DFT results

Crystal & Symmetry & System & Theory & Remark & γ_surf [J/m^2] \\
\hline
CsBiSiS₄(010) surface & P2₁/c, #14 & - & r2SCAN & - & 0.2 \\
Sc2OsIr & Fm-3m & (111) surface & r2SCAN & - & 2.4 \\
AgIn2 & Fm-3m & (310) surface & r2SCAN & - & 0.7 \\
In4As3P & Pmm2 & (100) surface & r2SCAN+rVV10 & - & 0.7 \\
ScZr4N4 & C2/m & (001) surface & r2SCAN & - & 2.0 \\
Co₂NiGe₂(211) surface & Pmma, #51 & no spin & PBEsol & - & 2.0 \\
Sc₅Sn₃(10-10) surface & P6₃/mcm, #193 & - & r2SCAN & - & 1.4 \\
ScNbP(101) surface & Pnma, #62 & - & LDA & - & 2.0 \\
Zr₃SiO₈(110) surface & I-42m, #121 & - & r2SCAN & - & 1.5 \\
Ca₅Au₄(100) surface & P2₁/c, #14 & - & r2SCAN & - & 0.6 \\
Tl9HoTe6 & I4/m & (112) surface & r2SCAN+rVV10 & - & 0.4 \\
BaNiTeO₆(2-1-12) surface & P312, #149 & no spin & r2SCAN & may be polar & 0.9 \\
δ-GaSe(0001) surface & - & - & r2SCAN+rVV10 & - & 0.1 \\
CeHf₃O₈(11-2) surface & P-1, #2 & - & r2SCAN & - & 1.1 \\
WZn3 & Pm-3m & (100) surface & r2SCAN & - & 2.1 \\
Al₃Se₄(0001) surface & R-3m, #166 & - & r2SCAN+rVV10 & - & 0.1 \\
alpha-Nb₂C(111) surface & Pnma, #62 & - & r2SCAN & - & 2.9 \\
V₂₀PtSi₄C₇(131) surface & Cmm2, #35 & - & r2SCAN & - & 2.7 \\
γ-LiAlO₂(101) surface & - & - & r2SCAN & may be polar & 1.8 \\
Zr₂NiP(100) surface & P2₁/m, #11 & no spin & r2SCAN & - & 2.0 \\
Cu₂ZnSiTe₃S(010) surface & P1, #1 & - & r2SCAN & - & 0.4 \\
CaNi₂Zn₃(21-31) surface & P6/mmm, #191 & no spin & r2SCAN & - & 1.3 \\
CuCd₂InSe₄(31-3) surface & Cm, #8 & - & r2SCAN+rVV10 & - & 0.5 \\
YRh2Ge2 & I4/mmm & (001) surface & PBEsol & - & 1.4 \\